{"formula": "an O vacancy in amorphous In-Ga-Sn oxide (In:Ga:Sn = 4:1:1)", "xc": "HSE06", "remark": "a learned potential made the glass; probably too shallow; leaves out levels buried in the valence band; some of its traps are shallow in r2SCAN, and may ionise in a larger cell", "standard deviation over sites of the filled Kohn-Sham defect level (charge 0) [eV]": 0.40}